Simulation summary

Crystal, Symmetry, Case, Theory, E_vac − E_F [eV]
orthorhombic HfRhSi(010), Pnma, 7.8 Å thick film, GGA-PBEsol, 4.48